First-principles data

a Si vacancy near the interface of pseudomorphic Si on Si0.75Ge0.25(001), 7.4 Å into the Si from interface 1, at a site bonded to 4 Si by HSE06 (remark: one site in one model; shallow levels aren't counted) => stable charge with the Fermi level at the VBM of Si0.75Ge0.25 0.00 e, stable charge with the Fermi level at the CBM of Si0.75Ge0.25 -2 e
Si vacancy with added H near the interface of SiO2 on Si0.75Ge0.25(001) strained to Si, 3.5 Å into the Si0.75Ge0.25 from interface 1 by r2SCAN (remark: one site in one model; shallow levels aren't counted; a nearby site is lower; the defect moves or rebonds away from this site) => stable charge with the Fermi level at the VBM of Si0.75Ge0.25 0.00 e, stable charge with the Fermi level at the CBM of Si0.75Ge0.25 -1 e